Computed values

We ran r2SCAN+rVV10 on Li+Hf co-substituted AlN in the zinc blende structure (cation site fractions: Li 12.5%, Hf 25%) (fully relaxed Al30Hf12Li6N48 supercell, one special quasi-random structure) and found that its Bader charge of Al (average) is 2.48 e, its Bader charge of Li (average) is 0.87 e, its Bader charge of Hf (average) is 2.29 e and its Bader charge of N (average) is -2.23 e.

When h-BN-like AlN with 6.25% Zr and 2.08% compensating vacancies on the cation sublattice, constrained to be planar (epitaxially strained to the (0001) plane of the wurtzite phase at 0% biaxial strain, single Al44Zr3N48 SQS) is calculated with r2SCAN+rVV10, the Bader charge of Al (average) is 2.52 e, the Bader charge of Zr (average) is 2.31 e and the Bader charge of N (average) is -2.46 e.

We ran r2SCAN+rVV10 on In+Y co-substituted AlN in the zinc blende structure (cation site fractions: In 16.7%, Y 16.7%) (fully relaxed Al32In8Y8N48 supercell, one special quasi-random structure) and found that its Bader charge of Al (average) is 2.48 e, its Bader charge of Y (average) is 1.96 e, its Bader charge of In (average) is 1.47 e and its Bader charge of N (average) is -2.23 e.

When Li+Ta co-substituted rocksalt AlN (cation-site fractions: 12.5% Li, 12.5% Ta) (fully relaxed Al36Li6Ta6N48 supercell, one special quasi-random structure) is calculated with r2SCAN+rVV10, the Bader charge of Al (average) is 2.54 e, the Bader charge of Ta (average) is 2.64 e, the Bader charge of Li (average) is 0.88 e and the Bader charge of N (average) is -2.34 e.

We ran r2SCAN+rVV10 on polar Pca2₁ HfO2 with cation-site fractions of 6.25% Al and 6.25% Ta (Hf28Al2Ta2O64 SQS supercell, one configuration, matched to the polar phase's (001) plane at 0% biaxial strain, own lowest-energy orientation) and found that its Bader charge of Al (average) is 2.60 e, its Bader charge of Hf (average) is 2.73 e, its Bader charge of Ta (average) is 3.04 e and its Bader charge of O (average) is -1.37 e.